DFT results

Compound  Space group  Method  Result
B2 TmIn  -  r²SCAN  nearest-neighbour Tm–In distance 3.20 Å
YRuPdSi2  I-4m2  r²SCAN  nearest-neighbour Pd–Si distance 2.41 Å; nearest-neighbour Ru–Si distance 2.41 Å; nearest-neighbour Y–Si distance 3.12 Å
NaAg(NO2)2  Fdd2  r²SCAN  nearest-neighbour N–O distance 1.25 Å; nearest-neighbour Ag–N distance 2.21 Å; nearest-neighbour Na–O distance 2.41 Å
MoFeGaC  P-3m1  r²SCAN  nearest-neighbour Fe–C distance 1.96 Å; nearest-neighbour Mo–C distance 2.11 Å; nearest-neighbour Fe–Ga distance 2.60 Å
TiVMoZn  P4mm  r²SCAN  nearest-neighbour V–Mo distance 2.61 Å; nearest-neighbour V–Zn distance 2.69 Å; nearest-neighbour Ti–Mo distance 2.70 Å
Nb2PtSe6  C2/m  r2SCAN+rVV10  nearest-neighbour Pt–Se distance 2.51 Å; nearest-neighbour Nb–Se distance 2.58 Å
Ti2RuAl3  P63/mmc  r²SCAN  nearest-neighbour Ru–Al distance 2.53 Å; nearest-neighbour Ti–Al distance 2.90 Å
RbTl2CdCl5  Immm  r2SCAN+rVV10  nearest-neighbour Cd–Cl distance 2.52 Å; nearest-neighbour Tl–Cl distance 3.13 Å; nearest-neighbour Rb–Cl distance 3.64 Å